Computed values

Crystal, Space group, System, Method, Result
SrPtGa3, I4mm, "(100) surface, 13.1 Å film", HSE06, theoretical band gap 0.00 eV
Hf₅NbRh₄, P4/mmm, -, HSE06, density of states within about 0.2 eV of the Fermi level 0.597 states/eV per atom